α-Bi4(P2Se6)3 was studied in HSE06 hybrid DFT, where its computed minimum direct energy gap equals 1.94 eV, its computed band gap with SOC equals 1.54 eV and its computed lowest direct bandgap including spin-orbit interaction equals 1.54 eV.